Simulation summary

We ran r2SCAN+SOC on Cd incorporated on the In sublattice (Cd_{In}) in hexagonal InZnHf4C2 [P-6m2, hexagonal] (1 in 4) and found that its average DOS within approximately ±0.4 eV of the Fermi level is 0.461 states/eV per atom.
When Si incorporated on the Ga sublattice (Si_{Ga}) (site 1 of 5) in monoclinic Ga9Zn3Sr [C2/m, monoclinic] (11.1% Si) is calculated with HSE06, the average DOS within approximately ±0.4 eV of the Fermi level is 0.310 states/eV per atom.
We ran r2SCAN on a neutral vanadium monovacancy (v_{V}) in tetragonal Rh6VTa [P4/mmm, tetragonal] (32-atom cell) and found that its average DOS within approximately ±0.4 eV of the Fermi level is 0.740 states/eV per atom.
When Mg substituting for Sr in BaSr2Ca3 [P4/mmm] (1 in 8) is calculated with r2SCAN+SOC, the average DOS within approximately ±0.4 eV of the Fermi level is 1.354 states/eV per atom.
We ran optPBE-vdW on I incorporated on the Se sublattice (I_{Se}) in tetragonal SnCu2MgSe4 [P-42m, tetragonal] (1 in 16) (remark: doubtful: the average over energy may be far from the value at the Fermi level itself, and can even change the other way) and found that its average DOS within approximately ±0.4 eV of the Fermi level is 0.143 states/eV per atom.
We ran BEEF-vdW on a neutral O interstitial (O_{i}) in cubic In2Y6O [Fm-3m, cubic] (36-atom cell) and found that its average DOS within approximately ±0.4 eV of the Fermi level is 0.841 states/eV per atom.
We ran r2SCAN-L on a neutral Ge vacancy (5-fold site) in Ca2Pt4CuGe3 [P-4m2] (30-atom cell) and found that its average DOS within approximately ±0.4 eV of the Fermi level is 0.482 states/eV per atom.
We ran PBEsol+SOC on Hf substituting for Sc in ScRhPt2 [P4/mmm] (1 in 8) and found that its average DOS within approximately ±0.4 eV of the Fermi level is 0.783 states/eV per atom.